Calculated properties

We ran r2SCAN on Ba(BF4)(PF6) (P-62m) and found that its hull distance is 0.0 meV per atom, its E$_{coh}$ is 4.87 eV per atom and its calculated density is 3.18 g/cm^3.
We ran r2SCAN on the (001) facet of GeSiTi (Fdd2, orthorhombic) (Ge-terminated, with Ti beneath) and found that its WF is 4.65 eV.
When F incorporated on the O sublattice (F$_\text{O}$) in BaMg(CO$_{3}$)$_{2}$ (barium magnesium carbonate) (R-3c, rhombohedral) (Δμ at the growth limit of lowest defect ΔH$_{f}$) is calculated with r²SCAN with HSE06 band edges, the formation energy (E$_{F}$ = E$_{g}$/2) is 2.15 eV.
We ran HSE06 on S incorporated on the C sublattice neighboring Mg incorporated on the Si sublattice (S$_\text{C}$–Mg$_\text{Si}$) in 4H-carborundum (P6$_{3}$mc, hexagonal) and found that its pairing energy (isolated defects minus complex) for Fermi level at the valence band maximum is 0.84 eV, its pairing energy (isolated defects minus complex) for Fermi level in the middle of the gap is 2.62 eV, its pairing energy (isolated defects minus complex) for Fermi level at the conduction band minimum is 1.68 eV and its pairing energy (isolated defects minus complex) for neutral pair from neutral constituents is 6.12 eV.
When a self-trapped hole in rhombohedral Bi2Te3 (R-3m) is calculated with r²SCAN+rVV10 (remark: no self-trapped carrier was found), the energy gain upon self-trapping is 0.00 eV.
When the (010) facet of strontium zinc hafnium sulfide Sr$_{2}$ZnHfS$_{5}$ (Cmc2$_{1}$, orthorhombic) (terminated by a half-occupied layer of S, with Zn, S, Sr, Sr, S, S and Hf beneath) is calculated with r2SCAN, the energy of filled surface states above the top of the valence band is 1.18 eV and the direction-averaged surface stress (tensile positive) is 0.6 N/m.
We ran HSE06 on an interstitial H atom (H$_\text{i}$) in beta-selenious anhydride (remark: further charges may be stable; The perfect crystal gains by a distortion that a defect or a carrier set off in another calculation, so it is probably unstable at 0 K, and these numbers are for the undistorted form) and found that its (+/-) transition level above the valence band is 3.33 eV and its (+/-) transition level below the conduction band is 1.86 eV.
When Mg on Y's site in Y4Hf3O12 (P-1) (site 2i at 0.11 0.13 0.4, in the growth that favours it most) is calculated with r²SCAN with HSE06 band edges, the defect formation energy at the valence band maximum (q = +1) is 1.05 eV, the defect formation energy at the valence band maximum (q = 0) is 1.87 eV and the defect formation energy at the valence band maximum (q = -1) is 3.17 eV.